Within PBEsol, intermetallic AuCo₃Sn₄ (space group C2/m) is found to have an average Co-site bond length (8 nearest neighbors) of 2.601 Å.